First-principles data

compound  space group  case  functional  remark  energy relative to the Im-3m order [meV/atom]
Ru<sub>3</sub>RhAl<sub>4</sub> intermetallic  P4/mmm  P4/mmm-ordered, unlike-pair fraction 50%  LDA (VWN)  doubtful: it includes the strain energy of another functional's geometry  -4.149